DFT results

At the PET-OMat-S (machine-learned potential) level, Ca₂IrZnC (space group P4/mmm, tetragonal) shows an enthalpy of formation of -0.3 eV atom⁻¹. According to DFT-PBEsol, HfGeSi₂O₈ (space group Immm, orthorhombic) has an enthalpy of formation of -2.6 eV atom⁻¹. According to rVV10, Hg3As2Br2 (space group P-1) has an enthalpy of formation of -0.3 eV atom⁻¹. According to DFT-HSE06, YScZnAg (space group P4mm, tetragonal) (remark: doubtful: it includes the strain energy of another functional's geometry) has an enthalpy of formation of -0.4 eV atom⁻¹. At the DFT-HSE06 level, Li₂ZnSiS₂Se₂ (space group C2, monoclinic) shows an enthalpy of formation of -1.0 eV atom⁻¹. According to DFT-HSE06, RbAg3Te2 (space group P-3m1) has an enthalpy of formation of -0.5 eV atom⁻¹. According to MACE-MPA-0 (machine-learned potential), ZrGa₂ (space group Cmcm, orthorhombic) has an enthalpy of formation of -0.5 eV atom⁻¹. According to optPBE-vdW, PbGe₂Si₅ (space group R3m, rhombohedral) has an enthalpy of formation of 0.2 eV atom⁻¹. According to DFT-PBEsol, ordered Mg₀.₂₅Zn₀.₇₅Se₀.₅Te₀.₅ (space group C2, monoclinic) has an enthalpy of formation of -0.6 eV atom⁻¹. At the DFT-PBEsol level, ordered ZrTe₀.₅S₀.₅ (space group Pmc2₁, orthorhombic) shows an enthalpy of formation of -1.2 eV atom⁻¹. At the DFT-HSE06 level, TaPt₃Zn₂ (space group P4/mmm, tetragonal) shows an enthalpy of formation of -0.7 eV atom⁻¹. At the MACE-MPA-0 (machine-learned potential) level, La4Lu2O9 (space group P-3m1) shows an enthalpy of formation of -3.6 eV atom⁻¹. At the PET-MAD-S 1.6 (machine-learned potential) level, ordered CaZnS₁.₂₅Se₀.₇₅ (space group P3m1, trigonal) shows an enthalpy of formation of -1.4 eV atom⁻¹. At the PET-OMat-S (machine-learned potential) level, MgSe₂ (space group Pnnm, orthorhombic) shows an enthalpy of formation of -0.8 eV atom⁻¹. According to MACE-MPA-0 (machine-learned potential), Mn₅Ga (space group Cmmm, orthorhombic) (remark: doubtful: it relaxed to a cell whose proportions differ from the given one's by over 8%) has an enthalpy of formation of -0.1 eV atom⁻¹. According to DFT-HSE06, Ir5Cu (space group P4/mmm) (remark: doubtful: it includes the strain energy of another functional's geometry) has an enthalpy of formation of 0.1 eV atom⁻¹.